Computed values

Y2W (I4/mmm), at 8 GPa / HSE03 / lowest optical phonon at the zone centre (negative if imaginary) 122.2 cm⁻¹